triclinic NbI$_{3}$BrCl (P$\bar{1}$, no. 2) by r²SCAN+rVV10 => 4d orbital population per Nb atom (occupied states) 3.8, 5p orbital population per I atom (occupied states) 5.1, barycentre of the filled part of the I 5p band referenced to the valence band edge E$_{v}$ -1.66 eV, 4p orbital population per Br atom (occupied states) 5.2, barycentre of the filled part of the Br 4p band referenced to the valence band edge E$_{v}$ -2.14 eV, 3p orbital population per Cl atom (occupied states) 5.3
monoclinic SrNpN$_{3}$ (C2/m, no. 12) by r2SCAN => 6d orbital population per Np atom (occupied states) 2.2, barycentre of the filled part of the Np 6d band referenced to the valence band edge E$_{v}$ -3.81 eV, 5f orbital population per Np atom (occupied states) 3.9, barycentre of the filled part of the Np 5f band referenced to the valence band edge E$_{v}$ -2.22 eV, 2p orbital population per N atom (occupied states) 3.8, barycentre of the filled part of the N 2p band referenced to the valence band edge E$_{v}$ -2.77 eV